DFT results

B3LYP-D4/C-PCM gives the second transition state in the aqueous cleavage of the Ge-Ge bond of GeH2(GeH3)-GeH3 (a cluster model of germanium) by water (2 further explicit waters, in pure water, direct path with no adduct; at this point: 2 H transfers) a Ge-Ge bond distance (bond to the leaving group) of 4.491 Å and an absolute value of the imaginary frequency of 573 cm^-1. B3LYP-D4/C-PCM gives the third transition state in the aqueous cleavage of the Ge-Ge bond of Ge(OH)F2-GeH3 (a cluster model of germanium) by water (3 further explicit waters, in pure water, associative path; at this point: H transfer) a Ge-Ge bond distance (bond to the leaving group) of 4.402 Å and an absolute value of the imaginary frequency of 801 cm^-1. B3LYP-D4/C-PCM gives the first intermediate in the aqueous cleavage of the Ge-Ge bond of Ge(OGeH3)3-GeH3 (a cluster model of germanium under its native oxide) by HF (3 further explicit waters, etchant at 1 mol/L, associative path; at this point: adduct) a Ge-Ge bond distance (bond to the leaving group) of 2.435 Å, an internuclear separation R(Ge–F) of the new bond of 1.985 Å and an angle between the newly bound group and the leaving group at the reaction center of 85 °. B3LYP-D4/C-PCM gives the first transition state in the aqueous cleavage of the Ge-Ge bond of Ge(OH)3-GeH3 (a cluster model of germanium) by water (helped by NH3) (3 further explicit waters, etchant at 1 mol/L, associative path; at this point: Ge-O forms and H transfer) a Ge-Ge bond distance (bond to the leaving group) of 2.439 Å, an absolute value of the imaginary frequency of 791 cm^-1, a length of the forming Ge–O bond of 2.166 Å and an angle between the forming bond and the leaving-group bond of 88 °. B3LYP-D4/C-PCM predicts that the first transition state in the aqueous cleavage of the Ge-Ge bond of GeH(GeH3)(OH)-GeH3 (a cluster model of germanium) by HF with H3O⁺ (3 further explicit waters, etchant at 1 mol/L, its parts already together, associative path; at this point: Ge-F forms and H transfer) has a Ge-Ge bond distance (bond to the leaving group) of 2.441 Å, an absolute value of the imaginary frequency of 144 cm^-1, a length of the forming Ge–F bond of 2.274 Å and an angle between the forming bond and the leaving-group bond of 89 °. B3LYP-D4/C-PCM predicts that aqueous Ge(OGeH3)2(GeH3)-GeH3 (before any attack on the bond shown by the dash) has a Ge-Ge bond distance (bond to the leaving group) of 2.447 Å.